Calculated properties

Within transition-state theory on HSE06-D3(BJ)//r²SCAN+rVV10, bis(ethylbenzene)molybdenum adsorbed on amorphous SiO2 with 4.1×10¹⁴ OH/cm² (slab cell with a surface area of 1.45 nm²) (remark: not checked against measurements; one patch of a glass that a learned potential made; the slab has a lower form) is found to have an activation energy of non-dissociative desorption at 250 °C (Arrhenius) of 1.18 eV, a log10 of the molecular desorption rate constant in s⁻¹ at 150 °C of 4.4, a log10 of the molecular desorption rate constant in s⁻¹ at 250 °C of 7.1, a log10 of the molecular desorption rate constant in s⁻¹ at 350 °C of 8.9 and a log10 of the molecular desorption rate constant in s⁻¹ at 450 °C of 10.2.